Calculated properties

CH3CH2CH2C adsorbed on Al-terminated θ-CuAl2(001) by rev-vdW-DF2 -> minimum bond length from adsorbed-species carbon to surface aluminum 2.00 Å, length of the longest C-C bond within the adsorbed species 1.54 Å